{"compound": "gaseous ScH(OiPr)2", "system": "name: hydridodiisopropoxoscandium", "method": "G0W0@ωB97X-D3(BJ)//ωB97X-D3(BJ)", "remark": "not checked against measurements", "binding energy of occupied level 1 (counted from the highest, with levels of like energy grouped) [eV]": 9.3, "binding energy of occupied level 2 (counted from the highest, with levels of like energy grouped) [eV]": 10.3, "binding energy of occupied level 3 (counted from the highest, with levels of like energy grouped) [eV]": 10.5, "binding energy of occupied level 4 (counted from the highest, with levels of like energy grouped) [eV]": 12.9, "binding energy of occupied level 5 (counted from the highest, with levels of like energy grouped) [eV]": 13.1, "binding energy of occupied level 6 (counted from the highest, with levels of like energy grouped) [eV]": 13.5}
{"compound": "gaseous SiH2(OMe2)", "system": "name: (dimethyl ether)dihydridosilicon", "method": "G0W0@ωB97X-D3(BJ)//ωB97X-D3(BJ)", "binding energy of occupied level 1 (counted from the highest, with levels of like energy grouped) [eV]": 7.7, "binding energy of occupied level 2 (counted from the highest, with levels of like energy grouped) [eV]": 10.8, "binding energy of occupied level 3 (counted from the highest, with levels of like energy grouped) [eV]": 12.3, "binding energy of occupied level 4 (counted from the highest, with levels of like energy grouped) [eV]": 13.8, "binding energy of occupied level 5 (counted from the highest, with levels of like energy grouped) [eV]": 14.8, "binding energy of occupied level 6 (counted from the highest, with levels of like energy grouped) [eV]": 15.4}